Calculated properties

At the PBE0-D3(BJ) level, gaseous PCl2(NH2) shows a shortest centre–ligand P–Cl bond length of 2.057 Å, a longest P–Cl coordination distance at the P center of 2.091 Å, a R(P-N), central atom-ligand of 1.663 Å, an intrinsic atomic orbital charge on the central P of 0.83 e and a net Bader charge on the P center of 1.83 e.
According to PBE0-D3(BJ), gaseous PCl2(NHtBu) has a shortest centre–ligand P–Cl bond length of 2.061 Å, a longest P–Cl coordination distance at the P center of 2.116 Å, a R(P-N), central atom-ligand of 1.657 Å, an intrinsic atomic orbital charge on the central P of 0.81 e and a net Bader charge on the P center of 1.80 e.
At the PBE0-D3(BJ) level, gaseous PCl5 shows a shortest centre–ligand P–Cl bond length of 2.022 Å, a longest P–Cl coordination distance at the P center of 2.125 Å, an intrinsic atomic orbital charge on the central P of 1.23 e and a net Bader charge on the P center of 2.55 e.
At the ωB97X-D3(BJ) level, gaseous PCl2(NEtMe) (name: dichloro(ethylmethylamino)phosphine) shows a smallest phosphorus–chlorine internuclear separation (central atom to ligand) of 2.065 Å, a max. central atom-ligand distance d(P-Cl) of 2.088 Å, a distance between the phosphorus and nitrogen atoms of 1.652 Å, a Cl–P–Cl angle of 97 degrees, a minimum Cl-P-N angle of 102 degrees and a maximum Cl–P–N valence angle of 103 degrees.